Compound; Space group; Method; Result; observed
CaFeCoP2; I-4m2; PBEsol; "calculated density 5.295 g/cm^3; mean nearest-neighbor separation 2.344 angstrom; cell parameter a 3.748 angstrom; cell parameter along the c axis 9.679 angstrom; mean Ca-site bond distance (CN = 20) 3.132 angstrom"; -
K3Ga3S3Te2Se; P31m; r²SCAN+D3(BJ); "calculated density 3.704 g/cm^3; mean nearest-neighbor separation 2.796 angstrom; cell parameter a 6.227 angstrom; cell parameter along the c axis 10.10 angstrom; mean K-site bond distance (CN = 4) 3.328 angstrom"; -
Ca2TiSnO6; Fm-3m; HSE06; "calculated density 4.694 g/cm^3; mean nearest-neighbor separation 2.101 angstrom; cell parameter a 7.857 angstrom; avg. distance from Ca to its 12 NNs 2.778 angstrom"; -
PtTeI2; P2_1/m; r²SCAN+rVV10; "calculated density 7.282 g/cm^3; mean nearest-neighbor separation 2.702 angstrom; cell parameter a 7.896 angstrom; b lattice parameter 3.932 angstrom; cell parameter along the c axis 8.834 angstrom; lattice parameter β (conventional cell) 106.5 °"; -
Zr2CB; Pmma; r2SCAN; "calculated density 6.139 g/cm^3; mean nearest-neighbor separation 2.379 angstrom; cell parameter a 5.308 angstrom; b lattice parameter 3.460 angstrom; cell parameter along the c axis 6.046 angstrom; mean B-site bond distance (CN = 6) 2.442 angstrom"; -
In5GaP6; C222; r2SCAN; "calculated density 4.636 g/cm^3; mean nearest-neighbor separation 2.483 angstrom; cell parameter a 5.830 angstrom; b lattice parameter 17.48 angstrom; cell parameter along the c axis 5.831 angstrom; mean P-site bond distance (CN = 4) 2.526 angstrom"; -
YNbO4; P2/c; r2SCAN; "calculated density 5.569 g/cm^3; mean nearest-neighbor separation 1.968 angstrom; cell parameter a 5.106 angstrom; b lattice parameter 5.430 angstrom; cell parameter along the c axis 5.313 angstrom; lattice parameter β (conventional cell) 95.66 °"; YNbO4 (C2/c): density = 5.52 g/cm³
MgNa2SnS4; I-4; HSE06; "calculated density 2.530 g/cm^3; mean nearest-neighbor separation 2.501 angstrom; cell parameter a 6.397 angstrom; avg. distance from Na to its 4 NNs 2.792 angstrom"; -
NbCu2; I4/mmm; r2SCAN; "calculated density 8.897 g/cm^3; mean nearest-neighbor separation 2.567 angstrom; cell parameter a 2.719 angstrom; cell parameter along the c axis 11.11 angstrom; mean Nb-site bond distance (CN = 12) 2.749 angstrom"; -
Mg3Zn2STe4; Cm; r2SCAN; "calculated density 4.234 g/cm^3; mean nearest-neighbor separation 2.585 angstrom; cell parameter a 14.46 angstrom; b lattice parameter 4.356 angstrom; cell parameter along the c axis 10.68 angstrom; lattice parameter β (conventional cell) 119.5 °"; -
Zr2Ti2CoIrSi4; C222; r2SCAN; "calculated density 6.798 g/cm^3; mean nearest-neighbor separation 2.476 angstrom; cell parameter a 5.431 angstrom; b lattice parameter 10.63 angstrom; cell parameter along the c axis 5.427 angstrom; mean Ti-site bond distance (CN = 8) 2.579 angstrom"; -
Sc3MgGa2; P4/mmm; r2SCAN; "calculated density 4.142 g/cm^3; mean nearest-neighbor separation 2.921 angstrom; cell parameter a 3.426 angstrom; cell parameter along the c axis 10.20 angstrom; mean Mg-site bond distance (CN = 8) 3.061 angstrom"; -
Ag2LuBiTe4; P2/m; r2SCAN; "calculated density 7.931 g/cm^3; mean nearest-neighbor separation 3.042 angstrom; cell parameter a 7.446 angstrom; b lattice parameter 4.368 angstrom; cell parameter along the c axis 7.587 angstrom; lattice parameter β (conventional cell) 109.6 °"; -
W6PtAg; Pm-3; r2SCAN; "calculated density 18.46 g/cm^3; mean nearest-neighbor separation 2.572 angstrom; cell parameter a 5.020 angstrom; mean W-site bond distance (CN = 14) 2.917 angstrom"; -
CaNi2B2; C2/c; r2SCAN; "calculated density 4.909 g/cm^3; mean nearest-neighbor separation 2.054 angstrom; cell parameter a 8.419 angstrom; b lattice parameter 5.314 angstrom; cell parameter along the c axis 6.791 angstrom; lattice parameter β (conventional cell) 127.1 °"; -
Li2ZnBr2Cl2; Cmm2; r2SCAN; "calculated density 2.939 g/cm^3; mean nearest-neighbor separation 2.348 angstrom; cell parameter a 7.993 angstrom; b lattice parameter 8.257 angstrom; cell parameter along the c axis 5.307 angstrom; avg. distance from Br to its 3 NNs 2.500 angstrom"; -